Simulation summary

HSE06 + transition-state theory with a kT/h prefactor gives a silicon dangling bond back-bonded to one silicon and two germanium atoms near the interface of HfO<sub>2</sub>/SiO<sub>2</sub> on Si<sub>0.75</sub>Ge<sub>0.25</sub>(001) biaxially strained to match silicon (0.6 Å into the Si0.75Ge0.25 from interface 4, the lower (001) face of Si0.75Ge0.25 against SiO2, total charge +1, reaction: Si-H + H on an anion → bare Si + H2) (remark: one path at one site in one model; an end point may not be fully relaxed; the path dips below its end; this method missed its lab check) a log10(k<sub>reverse</sub> [s⁻¹]) at 125 °C, incl. ZPE of 6.5 and a log10(k<sub>reverse</sub> [s⁻¹]) at 400 °C, incl. ZPE of 9.3.

r2SCAN + transition-state theory with a kT/h prefactor gives a near-interface Ga dangling bond with three N back-bonds at Si<sub>3</sub>N<sub>4</sub> on both polar faces of Al<sub>0.25</sub>Ga<sub>0.75</sub>N (0.6 Å into the Al0.25Ga0.75N from interface 1, the metal face, (0001), of Al0.25Ga0.75N against Si3N4, total charge 0, reaction: Ga• + H2O → Ga-OH + H) (remark: one path at one site in one model; the bonds that change differ from those named; a higher saddle may be missing; the products have a lower arrangement; not checked against measurements) a log10(k<sub>reverse</sub> [s⁻¹]) at 125 °C, incl. ZPE of 3.2 and a log10(k<sub>reverse</sub> [s⁻¹]) at 400 °C, incl. ZPE of 7.4.

RPBE + transition-state theory with a kT/h prefactor gives a Si DB (Si_3 back-bonded) near SiO<sub>2</sub>/Si<sub>0.75</sub>Ge<sub>0.25</sub>(001), with Si<sub>0.75</sub>Ge<sub>0.25</sub> strained to Si (0.8 Å into the Si0.75Ge0.25 from interface 2, total charge 0, reaction: Si-H → bare Si + H in a nearby bond) (remark: one path at one site in one model; the products have a lower arrangement; the same calculation in HSE06 missed its lab check) a log10(k<sub>reverse</sub> [s⁻¹]) at 125 °C, incl. ZPE of 7.8 and a log10(k<sub>reverse</sub> [s⁻¹]) at 400 °C, incl. ZPE of 10.1.

HSE06 + transition-state theory with a kT/h prefactor gives near-interface O vacancy in SiO<sub>2</sub>/Si(001) (0.0 Å into the Si from interface 1, total charge 0, reaction: Si-Si + H2 → Si-H + H-Si) (remark: one path at one site in one model; the products have a lower arrangement; not checked against measurements) a log10(k<sub>reverse</sub> [s⁻¹]) at 125 °C, incl. ZPE of -6.0 and a log10(k<sub>reverse</sub> [s⁻¹]) at 400 °C, incl. ZPE of 1.9.